Calculated properties

## reaction CuI* + H* → Cu* + HI* on Al-terminated θ-CuAl2(001)
harmonic transition-state theory on optB88-vdW//rev-vdW-DF2 results
remark: the same calculation in rev-vdW-DF2 missed its lab check on barriers; the surface itself rearranges; a lower path, on which other bonds change too, may exist; only an estimate, as no saddle converged
log10 of the reverse rate coefficient in s⁻¹ per surface site at 300 °C, for unit coverages of the reacting species: 11.6

## surface reaction MoO2(NH)Br2(ads) → MoO2(NH)Br(ads) + Br(ads) on the Mo/N-terminated (001) plane of β-Mo2N
harmonic transition-state theory on rev-vdW-DF2 results
remark: this method missed its lab check on barriers; the program warned about an electronic state
log10 of the reverse rate coefficient in s⁻¹ per surface site at 300 °C, for unit coverages of the reacting species: 0.5

## dissociation of adsorbed N2O into adsorbed N2 and O on CO-precovered Ru(0001) (7.9 CO per nm²), simulation cell of 1.02 nm² in the surface plane
harmonic transition-state theory on RPBE//rev-vdW-DF2 results
log10 of the reverse rate coefficient in s⁻¹ per surface site at 300 °C, for unit coverages of the reacting species: -10.6
log₁₀ of the reaction probability per gas-surface collision at 300 °C, without blocking by the layer: -14.3

## SiH2OC(CF3)(CHC(CF3)(O))_ad → hfac_ad + SiH2_ad at the iridium (211) surface, hfac: hexafluoroacetylacetonate
harmonic transition-state theory on optB88-vdW//rev-vdW-DF2 results
remark: the same calculation in rev-vdW-DF2 missed its lab check on barriers
log10 of the reverse rate coefficient in s⁻¹ per surface site at 300 °C, for unit coverages of the reacting species: 2.6